First-principles data

a-InGaZnO4 (low density, 4.75 g/cc), O atom (bonded to 2 In and 1 Ga; 3.42 Å from the defect) at interstitial H (charge +1; as a hydroxyl; nearest metals Zn at 2.6 Å, In at 2.6 Å, In at 2.7 Å, Ga at 3.3 Å and Ga at 3.6 Å)
functional: r2SCAN
remark: not checked against measurements; a learned potential made the glass; includes a lasting rearrangement of the glass; without the cell's charged background, about 0.2 eV higher per unit of positive charge; with the core hole its sign may differ
O 1s binding energy shift in the initial-state approximation, relative to the O mean in the pristine film: -0.17 eV
O 1s binding energy shift in the initial-state approximation, relative to the same atom without the defect: -0.12 eV